First-principles data

GLLB-SC predicts that ordered In0.5Ga0.25Al0.25As0.5P0.5 [Pmm2, No. 25] ((1,1) superlattice) has an electron band mass of 0.11 m₀.